r2SCAN shifted to the HSE06 gap gives orthorhombic Bi(SO4)F (#62) a refractive index at long wavelengths of 1.80, an electronic permittivity of 3.23, a refractive index at 589 nm of 1.83, a birefringence at long wavelengths of 0.009, a birefringence at 589 nm of 0.011 and a Abbe number of 38.